Computed values

When a neutral interstitial Cu atom in rhombohedral HgZnO2 (space group R3m) (28-atom cell, μi = μi(pure element)) is calculated with DFT (PBEsol), the defect formation energy is 0.35 eV. When a neutral Al-site vacancy in Heusler TiNi2Al (32-atom cell, μi = μi(pure element)) is calculated with DFT (r2SCAN) (remark: doubtful: it includes the strain energy of another functional's geometry), the defect formation energy is 3.59 eV. We ran PBE+D3(BJ) on a neutral Ta interstitial in TaMoSe4 (space group P-6m2) (24-atom cell, from the pure elements) and found that its defect formation energy is 0.87 eV. We ran DFT (PBEsol) on a neutral O-site vacancy (next to 2 Ti and 1 Zr) in orthorhombic ZrTiO4 (space group Pmc2_1) (24-atom cell, μi = μi(pure element)) and found that its defect formation energy is 5.56 eV. We ran r2SCAN+rVV10 on a neutral Ta-on-Hf antisite in HfTaNbC3 (space group P3m1) (24-atom cell, from the pure elements) (remark: doubtful: it includes the strain energy of another functional's geometry) and found that its defect formation energy is 1.08 eV. When a neutral Nb-site vacancy in rhombohedral Ta4NbC5 (space group R-3m) (40-atom cell, μi = μi(pure element)) is calculated with DFT (PBEsol), the defect formation energy is 4.81 eV. When a neutral Se-site vacancy in trigonal TaWS3Se (space group P3m1) (24-atom cell, μi = μi(pure element)) is calculated with DFT (r2SCAN) (remark: doubtful: it includes the strain energy of another functional's geometry), the defect formation energy is 3.09 eV. We ran PET-OMat-S+D3(BJ) (machine-learned potential) on a neutral Cu-site vacancy in zinc-blende CuI (32-atom simulation cell, I-rich chemical potentials) and found that its defect formation energy is -1.33 eV. We ran revTPSS on a neutral Mo-site vacancy (next to 6 S) in trigonal Mo2S3Se (space group P3m1) (24-atom cell, μi = μi(pure element)) (remark: doubtful: it includes the strain energy of another functional's geometry) and found that its defect formation energy is 6.87 eV. We ran SevenNet-l3i5 (machine-learned potential) on a neutral F-site vacancy in tetragonal Rb3KH2F2 (space group I4/mmm) (32-atom cell, μi = μi(pure element)) and found that its defect formation energy is 5.21 eV. When a neutral Ba-on-Na antisite (site 3 of 3) in KNa4Ba (space group P-6m2) (36-atom cell, from the pure elements) is calculated with PET-OMAD-S (machine-learned potential), the defect formation energy is 0.38 eV. We ran rVV10 on neutral antisite In on the Ga sublattice in hexagonal InGaSSe (space group P-6m2) (32-atom cell, μi = μi(pure element)) and found that its defect formation energy is 0.27 eV. When a neutral B-site vacancy in rhombohedral KBe2BO3F2 (space group R32) (36-atom cell, μi = μi(pure element)) is calculated with r2SCAN+rVV10 (remark: doubtful: it includes the strain energy of another functional's geometry), the defect formation energy is 11.60 eV. When neutral antisite Cu on the Sn sublattice in hexagonal Cu3Sn (space group P6_3/mmc) (24-atom simulation cell, Cu-rich chemical potentials) is calculated with r2SCAN+SOC (remark: doubtful: it includes the strain energy of another functional's geometry), the defect formation energy is 0.45 eV. We ran DFT (PBEsol) on a neutral interstitial Li atom in monoclinic Pb5S4Se (space group C2/m) (30-atom cell, μi = μi(pure element)) and found that its defect formation energy is -0.27 eV. When a neutral Br-site vacancy in cubic Cu4IBr3 (space group P-43m) (32-atom cell, μi = μi(pure element)) is calculated with DFT (PBEsol) (remark: doubtful), the defect formation energy is 2.04 eV.